[DFT (r2SCAN)] Au (Fm-3m), Rh_Au at the ISF on the (111) plane (remark: this method missed its lab check): change in fault energy per 1% of sites, estimated for a dilute random solid solution = 5.4 mJ/m²
[DFT (r2SCAN)] Ru (P63/mmc), Nb on Ru's site at the I2 stacking fault on (0001) (remark: this method missed its lab check): change in fault energy per 1% of sites, estimated for a dilute random solid solution = -13.2 mJ/m²
[DFT (r2SCAN)] Ir (Fm-3m), Rh substituting for Ir at the (111) coherent twin boundary (remark: this method missed its lab check): change in fault energy per 1% of sites, estimated for a dilute random solid solution = -0.8 mJ/m²
[r²SCAN (VASP)] Al (Fm-3m), Os substituting for Al at the (111) coherent twin boundary (remark: this method missed its lab check; the reference site may not be converged): change in fault energy per 1% of sites, estimated for a dilute random solid solution = 9.7 mJ/m²